{"compound": "GaAl", "system": "film, in (10-10) orientation,, slab thickness ca. 8 Å, Miller indices {211} referred to the underlying cubic lattice", "method": "DFT-PBEsol", "remark": "doubtful", "mean density of states in a window of roughly ±0.2 eV centred on E_F [states/eV per atom]": 0.416}
{"compound": "CdSb₄", "space_group": "P2₁/c, monoclinic", "system": "(001) slab, d_slab = 9.1 Å", "method": "RPBE", "mean density of states in a window of roughly ±0.2 eV centred on E_F [states/eV per atom]": 0.169}
{"compound": "Au₂CuSn₃", "space_group": "P-3m1, trigonal", "system": "(10-10) slab, d_slab = 11.1 Å", "method": "DFT (r2SCAN)", "mean density of states in a window of roughly ±0.2 eV centred on E_F [states/eV per atom]": 0.430}
{"compound": "WGeSi", "space_group": "I4mm, tetragonal", "method": "DFT-PBE", "mean density of states in a window of roughly ±0.2 eV centred on E_F [states/eV per atom]": 0.157, "average electron speed at the Fermi level [10⁵ m/s]": 4.971}